Computed values

According to r²SCAN on HSE06 geometries, a defect pair of a Zn dopant on an Al site and a Zr dopant on an Al site (ZnAl–ZrAl) in α-alumina (charge state +1, total spin 1/2, approximate point group C1) has a summed spin population Σρ(Al) of -0.02 electrons, a summed spin population Σρ(O) of 0.98 electrons, a summed spin population Σρ(Zn) of 0.04 electrons and a summed spin population Σρ(Zr) of 0.00 electrons.